First-principles data

| formula | method | result |
|---|---|---|
| P4mm PbTiO<sub>3</sub>(100) on a P6<sub>3</sub>mc MgTe(11-20) substrate | r²SCAN+rVV10 | work of separation 0.818 J/m²; shortest distance across 2.06 Å; interface dipole -1.73 eV |
| Fm-3m BaO(100) on top of Cmc2<sub>1</sub> BaZnF<sub>4</sub>(010) | r²SCAN+rVV10 with HSE06 band edges | valence offset (film less substrate) 4.17 eV; conduction offset (film less substrate) 0.226 eV |